HSE06 with spin-orbit coupling run on zinc-blende ZnS finished: energy gap E_g from the HSE06 hybrid functional with spin–orbit interaction = 3.35 eV, split-off energy Δ_0 at the valence-band maximum in HSE06 = 0.077 eV, HSE06 spin-splitting energy ΔE at the VBM = 0.000 meV, conduction-band-edge spin splitting calculated with HSE06 = 0.000 meV, CBM Rashba splitting coefficient calculated with HSE06 = 0.00 eV Å, HSE06 VBM valley splitting = 0.000 meV; vs observed: band gap 3.6 eV (sphalerite, at Γ)